Simulation summary

## Sb-doped stepped Ir(211) (one dopant atom on the Ir site 0.7 Å below the surface), Sb relaxes off the site
BEEF-vdW on rescaled rev-vdW-DF2 geometries results
remark: the same calculation in rev-vdW-DF2 missed its lab check on pure metals; metastable, as the impurity lies lower away from the site
energy change on replacing one iridium atom with antimony drawn from gaseous SbH3 less 3/2 H2, the removed atom going to solid iridium: -2.45 eV
solute segregation energy (zero at the corresponding site 4.6 Å deep, negative where this site is more stable): -2.38 eV

## gaseous In(NMe2)2(OH)
PBE0-D3(BJ) results
shortest In-N bond length (center to ligand): 2.002 Å
maximum In-N distance between the central atom and its ligands: 2.013 Å
distance from the central In to the ligand O atom: 1.994 Å
IAO atomic charge at the In center: 1.17 e
net Bader charge on the In center: 1.68 e